First-principles data

When MgCdS2 (space group R3m) is calculated with PBEsol+D3, the elastic tensor component C33 is 91.73 GPa, the elastic tensor component C44 is 13.89 GPa, the Poisson's ratio νH in the Hill approximation is 0.379, the longitudinal acoustic velocity (polycrystalline average) is 4.871 km/s, the transverse sound velocity vt of the polycrystalline aggregate is 2.150 km/s and the elastic Debye temperature θD is 252.3 K. We ran DFT-r2SCAN on intermetallic NiCuIn2 (space group C2/m) and found that its enthalpy of formation is -0.2 eV atom⁻¹. We ran DFT-PBE on ScInAlN3 (scandium indium aluminum nitride) (space group P3m1) and found that its volume per atom is 11 A^3/atom. We ran DFT-PBE on L10 NiZn (space group P4/mmm) (+0.5% uniaxial strain along [110]) and found that its lowest zone-center optical phonon frequency (negative if imaginary) is 206.4 cm^-1. We ran DFT-PBE on Ba2HgFeS4 (barium mercury iron sulfide) (space group P4/mmm) (-0.5% biaxial strain in the (110) plane) and found that its magnetic moment per atom is 0.4 μB/atom. We ran TPSS on BaCa2Ti3O9 (space group Cmmm) (remark: doubtful) and found that its harmonic average of the effective mass of holes over crystal directions is 1.158 m_e. We ran DFT-PBE on Ga5AlP6 (gallium aluminum phosphide) (space group P3m1) (+1% biaxial strain in the (0001) plane) and found that its strain component in the direction normal to (0001) is -0.354 %. We ran PBE+D3(BJ) on ordered W0.75Mo0.25S2 (space group P-6m2) (+2.4% biaxial strain in the (0001) plane) and found that its harmonic average of the effective mass of holes over crystal directions is 0.586 m_e, its E_strain is 17.34 meV atom⁻¹ and its average in-plane stress (σxx + σyy)/2 (tensile > 0) is 6.563 GPa. When intermetallic Mg10ZnPb (space group P-62m) is calculated with PET-OMat-S (machine-learned potential), the volume per atom is 23 A^3/atom. We ran EAM (force field) on intermetallic Ni2Al5 (space group R-3m) (+1.6% biaxial strain in the (0001) plane) and found that its volume per atom is 14 A^3/atom. When Pb3ZrTi2O9 (lead zirconium titanium oxide) (space group Pm) is calculated with DFT-PBE (remark: doubtful), the harmonic average of the effective mass of holes over crystal directions is 0.520 m_e. We ran DFT (LDA) on CuVSSe (space group Pmm2) (+1% biaxial strain in the (001) plane, other dimensions held) and found that its magnetic moment per atom is 0.5 μB/atom.